Relaxed structures from a DFT study of Ag on Si's site at the 90° Shockley partial in Si (Fd-3m)

They can include metastable forms and reference structures, such as a clean host or a free molecule. Learned potentials proposed many of the starting structures, and made any amorphous part.

The defect in the dipole's cell (AgSi575, charge +1), relaxed in r2SCAN:
576
Lattice="18.8602 -18.9094 0.0129 21.0645 18.9094 -0.0214 0 0 15.3992" pbc="T T T"
Si 19.652 -16.152 0.024
Si 21.838 -15.345 0.021
Si 15.068 -13.016 0.016
Si 21.74 -12.988 0.015
Si 17.29 -12.208 0.015
Si 23.925 -12.155 0.012
Si 10.541 -9.893 0.006
Si 17.259 -9.845 0.012
Si 23.901 -9.813 0.008
Si 19.485 -9.055 0.01
Si 19.517 -6.695 0.011
Si 26.133 -6.686 0
Si 8.26 -5.887 0.009
Si 15.065 -5.909 0.004
Si 21.746 -5.902 0.007
Si 28.346 -5.915 0.022
Si 34.845 -3.663 0.007
Si 28.396 -3.566 0.027
Si 15.165 -3.539 0.003
Si 21.85 -3.544 0.008
Si 3.688 -2.756 0.021
Si 17.438 -2.763 0.004
Si 24.085 -2.75 0
Si 17.731 -0.412 0.012
Si 1.096 0.395 0.035
Si 19.969 0.393 -0.006
Si 20.237 2.744 0.006
Si 34.098 2.653 0.049
Si 7.341 2.793 0.002
Si 13.738 2.895 0.017
Si 22.48 3.547 0.007
Si 29.17 3.48 0.028
Si 36.28 3.535 0.023
Si 15.946 3.606 0.007
Si 29.323 5.847 -0.003
Si 16.008 5.942 0.009
Si 22.598 5.905 0.002
Si 31.592 6.602 -0.008
Si 18.219 6.707 0.003
Si 24.837 6.69 0.005
Si 11.642 9.071 -0.01
Si 18.246 9.052 0.006
Si 24.881 9.055 0.002
Si 13.848 9.83 0.025
Si 20.453 9.846 -0.001
Si 27.115 9.841 0.014
Si 20.428 12.199 -0.001
Si 27.1 12.214 0.001
Si 16.037 12.918 -0.003
Si 22.634 12.994 -0.004
Si 22.547 15.352 -0.004
Si 18.138 16.112 -0.001
Si 30.614 -2.837 0.149
Si 3.36 -0.397 0.083
Si 7.634 0.429 0.071
Si 13.832 12.166 0.059
Si 13.346 0.611 0.263
Si 31.209 -0.603 0.693
Si 11.133 0.617 1.255
Si 33.402 -0.627 1.694
Si 11.721 -3.432 1.804
Si 10.574 2.869 1.759
Si 18.423 -12.99 1.94
Si 25.025 -12.954 1.923
Si 13.894 -12.267 1.937
Si 20.631 -12.196 1.937
Si 13.889 -9.874 1.928
Si 20.597 -9.841 1.933
Si 27.187 -9.811 1.907
Si 9.429 -9.057 1.936
Si 16.129 -9.07 1.939
Si 29.404 -9.085 1.926
Si 22.806 -9.039 1.934
Si 29.402 -6.763 1.933
Si 16.164 -6.693 1.941
Si 22.835 -6.689 1.932
Si 9.436 -6.648 1.925
Si 18.412 -5.912 1.937
Si 25.051 -5.904 1.925
Si 11.687 -5.834 1.867
Si 25.143 -3.552 1.926
Si 18.515 -3.548 1.94
Si 33.774 -2.918 1.943
Si 20.767 -2.755 1.93
Si 14.056 -2.707 1.908
Si 21.035 -0.404 1.914
Si 27.614 -0.423 1.882
Si 23.304 0.389 1.867
Si 37.743 0.396 1.936
Si 30.366 2.647 1.95
Si 23.582 2.739 1.922
Si 4.082 2.763 1.937
Si 16.955 2.753 1.937
Si 32.734 3.368 1.91
Si 19.179 3.544 1.935
Si 25.863 3.507 1.933
Si 6.231 3.613 1.906
Si 12.706 3.732 1.921
Si 32.717 5.782 1.915
Si 19.286 5.898 1.929
Si 25.963 5.877 1.917
Si 12.728 6.041 1.93
Si 14.942 6.742 1.934
Si 21.508 6.698 1.928
Si 8.342 6.775 1.862
Si 28.258 9.035 1.93
Si 14.949 9.07 1.947
Si 21.55 9.057 1.928
Si 17.153 9.839 1.932
Si 23.773 9.85 1.926
Si 17.127 12.178 1.937
Si 23.757 12.213 1.925
Si 19.318 12.979 1.928
Si 25.979 13.013 1.927
Si 19.232 15.327 1.928
Si 21.413 16.139 1.922
Si 21.108 18.497 1.937
Si 16.356 -16.156 1.963
Si 18.547 -15.345 1.955
Si 31.594 -5.999 2.017
Si 4.839 -3.531 1.95
Si 27.361 -2.779 1.956
Si 7.063 -2.706 1.956
Si 14.525 -0.377 2.009
Si 4.489 0.416 2.003
Si 16.742 0.398 1.961
Si 28.222 6.636 1.959
Si 31.585 -3.668 2.094
Si 6.8 -0.339 2.107
Si 29.815 0.343 2.305
Si 11.233 -0.345 3.461
Si 34.28 0.332 3.701
Si 9.468 3.688 3.695
Si 26.09 -9.062 3.84
Si 12.775 -9.04 3.845
Si 12.792 -6.639 3.824
Si 24.077 -2.757 3.848
Si 10.662 -2.654 3.752
Si 24.293 -0.403 3.822
Si 36.588 -0.424 3.798
Si 26.512 0.372 3.774
Si 33.98 2.695 3.826
Si 13.676 2.782 3.827
Si 36.21 3.526 3.838
Si 22.614 5.904 3.846
Si 9.447 6.013 3.764
Si 31.606 6.624 3.849
Si 24.858 6.69 3.844
Si 24.904 9.064 3.843
Si 27.148 12.254 3.843
Si 22.623 12.986 3.847
Si 22.53 15.341 3.845
Si 18.121 16.138 3.845
Si 19.661 -16.146 3.879
Si 21.843 -15.338 3.875
Si 15.063 -13.018 3.859
Si 21.735 -12.989 3.863
Si 17.287 -12.217 3.862
Si 23.927 -12.189 3.858
Si 10.546 -9.88 3.859
Si 17.261 -9.852 3.859
Si 23.891 -9.846 3.856
Si 19.487 -9.062 3.858
Si 19.521 -6.702 3.857
Si 26.095 -6.734 3.85
Si 28.31 -6.029 3.856
Si 15.053 -5.876 3.863
Si 21.746 -5.904 3.856
Si 8.326 -5.81 3.861
Si 28.336 -3.721 3.864
Si 34.833 -3.624 3.895
Si 15.126 -3.498 3.869
Si 21.85 -3.55 3.851
Si 8.316 -3.393 3.853
Si 3.663 -2.763 3.865
Si 17.419 -2.747 3.867
Si 3.349 -0.403 3.874
Si 17.717 -0.397 3.922
Si 1.121 0.406 3.855
Si 13.428 0.423 3.901
Si 19.987 0.392 3.874
Si 20.254 2.744 3.856
Si 26.973 2.701 3.864
Si 7.296 2.895 3.858
Si 29.311 3.426 3.947
Si 22.501 3.542 3.851
Si 15.89 3.554 3.856
Si 29.35 5.821 3.898
Si 15.982 5.907 3.859
Si 18.198 6.685 3.852
Si 11.638 6.78 3.852
Si 18.234 9.033 3.852
Si 11.635 9.1 3.859
Si 13.851 9.826 3.877
Si 20.44 9.836 3.852
Si 27.144 9.862 3.851
Si 13.84 12.151 3.911
Si 20.418 12.19 3.852
Si 16.026 12.947 3.869
Si 30.47 -2.856 4.029
Si 7.708 0.605 4.123
Si 29.913 -0.603 4.529
Si 9.91 0.608 5.124
Si 27.697 -0.601 5.525
Si 10.443 2.854 5.627
Si 11.711 -3.44 5.738
Si 33.424 -0.434 5.726
Si 37.712 0.392 5.714
Si 8.355 6.755 5.715
Si 21.116 18.508 5.748
Si 16.298 -16.161 5.792
Si 18.508 -15.358 5.795
Si 18.413 -12.999 5.791
Si 25.023 -12.939 5.797
Si 13.938 -12.213 5.784
Si 20.622 -12.207 5.79
Si 20.587 -9.851 5.787
Si 13.914 -9.837 5.77
Si 27.193 -9.821 5.761
Si 9.429 -9.054 5.786
Si 16.149 -9.052 5.782
Si 22.795 -9.056 5.78
Si 29.398 -9.056 5.795
Si 9.435 -6.652 5.784
Si 16.18 -6.685 5.778
Si 22.819 -6.71 5.782
Si 29.397 -6.733 5.805
Si 31.601 -5.989 5.846
Si 18.425 -5.908 5.781
Si 25.03 -5.937 5.776
Si 11.682 -5.838 5.763
Si 25.094 -3.601 5.779
Si 4.826 -3.547 5.778
Si 18.532 -3.549 5.779
Si 27.304 -2.885 5.77
Si 20.783 -2.753 5.779
Si 33.712 -2.797 5.79
Si 7.036 -2.711 5.771
Si 14.017 -2.7 5.818
Si 21.062 -0.404 5.79
Si 4.331 0.411 5.824
Si 16.582 0.403 5.846
Si 23.302 0.402 5.772
Si 16.938 2.747 5.782
Si 4.089 2.774 5.785
Si 23.59 2.751 5.777
Si 19.169 3.536 5.773
Si 25.866 3.53 5.775
Si 32.856 3.504 5.79
Si 6.242 3.635 5.803
Si 12.654 3.587 5.754
Si 12.696 5.934 5.762
Si 19.283 5.894 5.774
Si 25.963 5.895 5.773
Si 32.781 5.876 5.774
Si 14.907 6.701 5.783
Si 21.507 6.689 5.769
Si 28.219 6.666 5.797
Si 14.931 9.042 5.799
Si 21.55 9.048 5.77
Si 28.255 9.051 5.779
Si 17.142 9.811 5.777
Si 23.772 9.84 5.767
Si 17.126 12.15 5.776
Si 23.753 12.203 5.766
Si 19.309 12.984 5.772
Si 25.972 13 5.764
Si 19.227 15.34 5.77
Si 21.412 16.146 5.769
Si 31.581 -3.665 5.906
Si 6.536 -0.375 5.884
Si 14.261 -0.338 5.947
Si 30.632 2.682 5.886
Si 31.237 0.377 6.181
Si 9.818 -0.375 7.309
Si 26.779 0.34 7.547
Si 10.413 -2.684 7.596
Si 24.454 -0.407 7.642
Si 34.529 0.367 7.611
Si 9.465 3.68 7.587
Si 9.439 6.004 7.642
Si 19.65 -16.151 7.716
Si 21.836 -15.345 7.719
Si 15.069 -13.004 7.716
Si 21.738 -12.988 7.715
Si 17.29 -12.206 7.718
Si 23.923 -12.156 7.713
Si 10.547 -9.871 7.715
Si 17.261 -9.841 7.713
Si 23.899 -9.814 7.709
Si 12.783 -9.06 7.698
Si 19.487 -9.053 7.712
Si 26.106 -9.03 7.687
Si 12.814 -6.674 7.675
Si 19.52 -6.692 7.712
Si 26.13 -6.689 7.702
Si 8.263 -5.888 7.709
Si 15.069 -5.902 7.705
Si 21.749 -5.9 7.709
Si 28.342 -5.919 7.725
Si 28.389 -3.572 7.734
Si 34.819 -3.642 7.685
Si 8.191 -3.514 7.699
Si 15.167 -3.535 7.704
Si 21.855 -3.541 7.709
Si 3.688 -2.755 7.718
Si 17.441 -2.76 7.704
Si 24.091 -2.749 7.702
Si 17.734 -0.41 7.712
Si 36.738 -0.418 7.667
Si 1.098 0.397 7.73
Si 19.973 0.393 7.693
Si 20.238 2.744 7.698
Si 27.011 2.701 7.67
Si 34.006 2.698 7.726
Si 7.343 2.793 7.702
Si 13.736 2.894 7.715
Si 22.48 3.546 7.689
Si 36.221 3.541 7.712
Si 15.943 3.606 7.705
Si 29.352 5.84 7.714
Si 16.006 5.942 7.707
Si 22.6 5.903 7.695
Si 31.605 6.637 7.699
Si 11.642 6.748 7.683
Si 18.217 6.706 7.7
Si 24.839 6.689 7.69
Si 11.64 9.072 7.693
Si 18.246 9.05 7.702
Si 24.884 9.054 7.694
Si 13.845 9.834 7.726
Si 20.452 9.847 7.695
Si 27.115 9.846 7.695
Si 20.427 12.201 7.693
Si 27.101 12.216 7.692
Si 16.025 12.934 7.689
Si 22.634 12.996 7.692
Si 22.547 15.353 7.691
Si 18.114 16.128 7.691
Si 3.361 -0.397 7.781
Si 7.636 0.429 7.771
Si 29.318 3.448 7.761
Si 13.826 12.169 7.76
Si 30.602 -2.835 7.869
Si 13.346 0.611 7.963
Si 31.142 -0.59 8.38
Si 11.134 0.617 8.955
Si 33.356 -0.624 9.363
Si 11.721 -3.431 9.507
Si 10.575 2.869 9.459
Si 16.344 -16.159 9.634
Si 18.54 -15.346 9.643
Si 18.421 -12.992 9.64
Si 25.025 -12.953 9.623
Si 13.89 -12.268 9.64
Si 20.629 -12.196 9.638
Si 13.889 -9.874 9.631
Si 20.597 -9.841 9.634
Si 27.187 -9.809 9.608
Si 9.428 -9.053 9.644
Si 16.129 -9.07 9.64
Si 29.404 -9.082 9.629
Si 22.806 -9.037 9.636
Si 29.403 -6.759 9.638
Si 16.165 -6.693 9.642
Si 22.837 -6.687 9.634
Si 9.437 -6.646 9.631
Si 18.412 -5.911 9.638
Si 25.053 -5.9 9.628
Si 11.687 -5.832 9.57
Si 4.84 -3.532 9.646
Si 18.516 -3.547 9.64
Si 25.146 -3.548 9.631
Si 33.763 -2.911 9.629
Si 20.768 -2.754 9.63
Si 14.057 -2.707 9.609
Si 21.042 -0.403 9.613
Si 27.618 -0.413 9.597
Si 23.313 0.39 9.564
Si 37.735 0.395 9.609
Si 23.574 2.742 9.602
Si 4.082 2.762 9.633
Si 16.954 2.753 9.633
Si 19.178 3.543 9.628
Si 25.846 3.513 9.58
Si 6.231 3.613 9.605
Si 12.708 3.732 9.621
Si 32.713 5.788 9.624
Si 19.286 5.897 9.625
Si 25.956 5.886 9.606
Si 12.729 6.04 9.63
Si 14.943 6.741 9.633
Si 21.508 6.698 9.621
Si 28.204 6.679 9.617
Si 8.342 6.776 9.563
Si 14.951 9.069 9.643
Si 21.55 9.056 9.621
Si 28.248 9.062 9.618
Si 17.153 9.839 9.626
Si 23.773 9.851 9.619
Si 17.126 12.179 9.622
Si 23.757 12.214 9.619
Si 19.317 12.981 9.619
Si 25.979 13.013 9.621
Si 19.228 15.329 9.61
Si 21.41 16.139 9.614
Si 21.103 18.497 9.625
Si 31.595 -5.997 9.726
Si 27.363 -2.769 9.661
Si 7.064 -2.707 9.655
Si 14.526 -0.377 9.709
Si 4.49 0.416 9.7
Si 16.742 0.398 9.659
Si 32.721 3.376 9.655
Si 31.58 -3.667 9.803
Si 6.801 -0.339 9.807
Si 30.352 2.675 9.8
Si 29.812 0.363 10.049
Si 11.233 -0.343 11.162
Si 34.304 0.29 11.367
Si 9.468 3.688 11.394
Si 12.767 -9.052 11.549
Si 26.098 -9.049 11.54
Si 12.789 -6.647 11.526
Si 24.075 -2.753 11.549
Si 10.661 -2.652 11.453
Si 24.297 -0.399 11.526
Si 36.61 -0.44 11.482
Si 1.118 0.404 11.546
Si 26.516 0.385 11.486
Si 34.035 2.646 11.504
Si 26.882 2.734 11.546
Si 13.679 2.782 11.527
Si 22.492 3.544 11.535
Si 36.245 3.512 11.535
Si 22.608 5.906 11.541
Si 9.448 6.013 11.464
Si 18.201 6.685 11.55
Si 24.85 6.697 11.533
Si 18.236 9.033 11.548
Si 24.899 9.07 11.539
Si 20.443 9.835 11.548
Si 27.136 9.874 11.545
Si 20.419 12.189 11.545
Si 27.143 12.262 11.542
Si 22.624 12.984 11.544
Si 22.529 15.339 11.539
Si 18.135 16.126 11.537
Si 19.661 -16.148 11.568
Si 21.844 -15.338 11.57
Si 15.056 -13.035 11.558
Si 21.738 -12.987 11.562
Si 17.282 -12.224 11.565
Si 23.93 -12.184 11.558
Si 10.54 -9.897 11.569
Si 17.257 -9.859 11.56
Si 23.897 -9.838 11.556
Si 19.484 -9.064 11.559
Si 19.519 -6.704 11.557
Si 26.109 -6.716 11.552
Si 28.327 -5.999 11.56
Si 15.05 -5.881 11.564
Si 21.745 -5.904 11.556
Si 8.323 -5.807 11.562
Si 28.361 -3.678 11.573
Si 34.847 -3.637 11.569
Si 15.125 -3.501 11.57
Si 21.848 -3.549 11.552
Si 8.314 -3.391 11.554
Si 3.663 -2.765 11.563
Si 17.417 -2.749 11.566
Si 3.347 -0.405 11.57
Si 17.716 -0.398 11.621
Si 13.428 0.423 11.6
Si 19.986 0.392 11.57
Si 20.249 2.744 11.55
Si 7.296 2.895 11.557
Si 15.894 3.554 11.555
Si 29.121 3.558 11.648
Si 15.985 5.906 11.557
Si 29.29 5.899 11.573
Si 31.582 6.596 11.557
Si 11.639 6.779 11.551
Si 11.637 9.1 11.558
Si 13.856 9.82 11.576
Si 13.847 12.143 11.608
Si 16.034 12.935 11.558
Si 30.502 -2.806 11.746
Si 7.708 0.605 11.823
Si 29.967 -0.508 12.294
Si 9.91 0.609 12.824
Si 27.723 -0.561 13.246
Si 10.444 2.854 13.327
Si 11.71 -3.441 13.438
Si 33.545 -0.514 13.426
Si 37.724 0.38 13.409
Si 8.356 6.757 13.413
Si 21.126 18.504 13.445
Si 16.324 -16.172 13.491
Si 18.526 -15.361 13.494
Si 18.414 -13.003 13.49
Si 25.024 -12.939 13.496
Si 13.895 -12.288 13.484
Si 20.624 -12.207 13.489
Si 13.885 -9.886 13.47
Si 20.589 -9.851 13.486
Si 27.196 -9.818 13.459
Si 9.422 -9.056 13.487
Si 16.129 -9.082 13.482
Si 22.798 -9.053 13.48
Si 29.401 -9.054 13.493
Si 9.433 -6.653 13.484
Si 16.167 -6.705 13.478
Si 22.823 -6.705 13.481
Si 29.404 -6.728 13.503
Si 31.611 -5.993 13.541
Si 18.414 -5.92 13.48
Si 25.035 -5.926 13.476
Si 11.679 -5.84 13.462
Si 18.524 -3.558 13.479
Si 25.102 -3.588 13.478
Si 4.823 -3.549 13.48
Si 27.311 -2.852 13.472
Si 33.761 -2.861 13.494
Si 20.775 -2.758 13.478
Si 7.033 -2.709 13.47
Si 14.016 -2.701 13.518
Si 21.053 -0.408 13.489
Si 4.326 0.409 13.522
Si 16.582 0.404 13.544
Si 23.289 0.401 13.47
Ag 30.533 2.605 13.469
Si 16.942 2.747 13.483
Si 4.085 2.774 13.484
Si 23.55 2.754 13.475
Si 32.953 3.303 13.505
Si 19.174 3.537 13.474
Si 25.802 3.549 13.471
Si 6.24 3.635 13.501
Si 12.655 3.587 13.454
Si 32.713 5.735 13.474
Si 12.699 5.933 13.461
Si 19.284 5.895 13.475
Si 25.938 5.911 13.473
Si 14.91 6.698 13.483
Si 21.509 6.689 13.47
Si 28.185 6.702 13.497
Si 14.935 9.038 13.499
Si 21.549 9.048 13.471
Si 28.239 9.076 13.483
Si 17.146 9.808 13.476
Si 23.772 9.839 13.469
Si 17.131 12.147 13.473
Si 23.751 12.202 13.467
Si 19.316 12.976 13.471
Si 25.971 12.998 13.468
Si 19.235 15.329 13.468
Si 21.419 16.141 13.468
Si 31.604 -3.666 13.6
Si 6.533 -0.374 13.583
Si 14.261 -0.338 13.646
Si 31.457 0.351 13.925
Si 9.817 -0.374 15.008
Si 26.752 0.342 15.25
Si 10.411 -2.684 15.295
Si 24.435 -0.408 15.341
Si 34.593 0.326 15.334
Si 9.464 3.681 15.286
Si 9.439 6.004 15.34
Si 12.776 -9.075 15.394
Si 26.109 -9.027 15.385
Si 12.81 -6.683 15.371
Si 8.189 -3.512 15.398
Si 36.79 -0.437 15.382
Si 26.925 2.706 15.363
Si 11.643 6.747 15.381
